DFT results

oxygen vacancy near the a-Al2O3/a-InGaZnO4 interface, z = 0.2 Å into a-InGaZnO4 (z = 0 at interface 1), bonding neighbors: 1 Al, 1 Ga, 1 Zn | HISS (remark: one site in one model; shallow levels aren't counted; a lower structure may be missing) | most stable defect charge state with the Fermi energy at the amorphous InGaZnO4 valence-band edge 2 e | defect charge state with the Fermi level at the conduction band edge of amorphous InGaZnO4 0.00 e
V_O+NH near the interface of amorphous SiO2 on amorphous InGaZnO4, 1.2 Å into the a-InGaZnO4 from interface 2 | HSE (remark: one site in one model; shallow levels aren't counted; the passivant doesn't stay bonded at the defect) | most stable defect charge state with the Fermi energy at the amorphous InGaZnO4 valence-band edge 2 e | defect charge state with the Fermi level at the conduction band edge of amorphous InGaZnO4 0.00 e
oxygen vacancy near the a-HfO2/a-InGaZnO4 interface, z = 6.5 Å into a-InGaZnO4 (z = 0 at interface 2), bonding neighbors: 1 Ga, 1 In, 1 Zn | HSE (remark: one site in one model; shallow levels aren't counted; a nearby site is lower; a lower state of another sort isn't counted; a lower structure may be missing) | most stable defect charge state with the Fermi energy at the amorphous InGaZnO4 valence-band edge 2 e | defect charge state with the Fermi level at the conduction band edge of amorphous InGaZnO4 0.00 e